Simulation summary

- bare Cu(100), surface Cu atom (bonded to 8 Cu, and to Mo of the adsorbate; level with the adsorbate-free surface's top heavy atom) beside reacted MoO2Cl2 (split into ClMoO2 (on Cu) and Cl (on Cu)), coverage 0.99 per nm²: PBEsol ΔSCF on r2SCAN+rVV10 geometries (remark: its lab check passed, but had no case like this; other products may be lower) copper 2p3/2 electron binding energy below the Fermi level after calibration against a single experimental peak 932.89 eV, Cu 2p3/2 binding energy shift relative to the substrate peak 0.08 eV
- bare Cu2O(111), surface Cu atom (bonded to O, and to Cl of the adsorbate; 0.7 Å below the adsorbate-free surface's top heavy atom; one of 3 alike) beside the adsorbed product of the step HfCl4 → HfCl3* + Cl*, coverage 0.81 per nm²: r2SCAN ΔSCF on r2SCAN+rVV10 geometries (remark: its lab check passed, but had no case like this; another termination may be more stable; the surface is metastable, as it has a lower form; its calibration, in a metal, may not carry over; the product may have lower forms; less sure, as electrons probably drifted into a level that the hole pulls down; less sure for a transition metal in a compound) EB(Cu 2p3/2) (adsorbate-free surface E_vac = 0, calibrated to one experimental line) 937.31 eV